Calculated properties

formula  space group  case  functional  remark  substitutional energy [eV]
ordered CdSe₀.₅Te₀.₅  P3m1, No. 156  As atom occupying a Te lattice site, on 1 of 9 sublattice sites  GGA-PBEsol  -  1.32
NiPtSi₂  Pmn2₁, No. 31  Pd atom occupying a Ni lattice site, on 1 of 8 sublattice sites  PET-OMat-S (machine-learned potential)  -  -0.17
HfSSe  P3m1, No. 156  Br atom occupying a Se lattice site, on 1 of 9 sublattice sites  PBE+D3(BJ)  -  -0.35
Si2CGe  R3m  P substituting for C, 1 in 7  PET-MAD-S 1.6 (machine-learned potential)  -  -0.97
Sb₄Si₂Sr₃  C2/c, No. 15  Se atom occupying a Sb lattice site (next to 1 Si), on 1 of 16 sublattice sites  GGA-PBEsol  -  -1.19
Al2PSb  P-4m2  Si substituting for Sb, 1 in 8  DFT-LDA  doubtful: it includes the strain energy of another functional's geometry  1.07
La₂O₃ (lanthanum oxide)  P6/mmm, No. 191  F atom occupying an O lattice site, on 1 of 18 sublattice sites  DFT-LDA  doubtful: it includes the strain energy of another functional's geometry  -0.45
zinc-blende GaN  F-43m  Ge substituting for Ga, 1 in 27  r²SCAN+rVV10  doubtful  2.27